| Compound | Symmetry | System | Theory | Remark | Defect formation energy [eV] |
|---|---|---|---|---|---|
| tetragonal Ag15BiIn4 | #123 | neutral vacancy on the Ag sublattice (site 3 of 6), 40-atom cell, from the pure elements | OFR2 | doubtful: it includes the strain energy of another functional's geometry | 0.68 |
| rhombohedral Bi2CaO6Zr | #146 | neutral vacancy on the O sublattice (4-fold site), 30-atom cell, from the pure elements | r2SCAN+rVV10 | - | 4.48 |
| triclinic La6PtS2Se3 | #2 | neutral C interstitial defect, 36-atom cell, from the pure elements | r2SCAN meta-GGA | - | 1.81 |
| cubic Nb3Zn | #223 | neutral vacancy on the Zn sublattice, 32-atom cell, Nb-rich | DFT (PBEsol) | - | 3.09 |
| IrB3 | P-6m2 | neutral B vacancy (4-fold site), 72-atom cell, Ir-rich | PET-OMat-S (machine-learned potential) | - | 0.53 |
| monoclinic O8TiV3 | #6 | neutral vacancy on the vanadium sublattice (site 1 of 3), 24-atom cell, from the pure elements | r2SCAN meta-GGA | - | 5.62 |
| BaSr2Sc2O6 | I4/mmm | neutral Sr interstitial, 33-atom cell, from the pure elements | MS1 | doubtful: it includes the strain energy of another functional's geometry | 5.38 |
| Cd4Zn3SeTe6 | R3m | neutral Cd vacancy (site 1 of 4), 42-atom cell, from the pure elements | r2SCAN meta-GGA | - | 2.60 |
| rhombohedral Mg2SSe4Zn3 | #160 | neutral vacancy on the Se sublattice (next to 4 Mg), 40-atom cell, from the pure elements | optB88-vdW | doubtful: it includes the strain energy of another functional's geometry | 3.79 |
| hexagonal FeGa3Mg2 | #194 | neutral H interstitial defect, 36-atom cell, from the pure elements | HSE06 hybrid DFT | doubtful: it includes the strain energy of another functional's geometry | 0.52 |
| monoclinic Al2Ga6NP7 | #6 | neutral vacancy on the Ga sublattice (site 6 of 6), 32-atom cell, from the pure elements | MACE-MPA-0 (machine-learned potential) | - | 3.07 |
| RuS | - | neutral S vacancy in a sheet, 36-atom cell, Ru-rich | WC | doubtful: it includes the strain energy of another functional's geometry | 4.12 |